{"compound": "In₂RuLi", "space_group": "Fm-3m", "method": "r²SCAN", "phonon cutoff frequency [1/cm]": 355, "first moment of the normalized phonon density of states [1/cm]": 174, "Debye temperature from the mean lattice vibrational frequency [K]": 334, "largest gap in the vibrational density of states (VDOS) [1/cm]": 169, "phonon zero-point energy EZP [meV per atom]": 32.4, "cV(298 K) [J/(g K)]": 0.274}
{"compound": "Cu3Sn", "space_group": "P63/mmc", "method": "r²SCAN", "phonon cutoff frequency [1/cm]": 221, "first moment of the normalized phonon density of states [1/cm]": 133, "Debye temperature from the mean lattice vibrational frequency [K]": 254, "largest gap in the vibrational density of states (VDOS) [1/cm]": 0, "phonon zero-point energy EZP [meV per atom]": 24.6, "cV(298 K) [J/(g K)]": 0.311}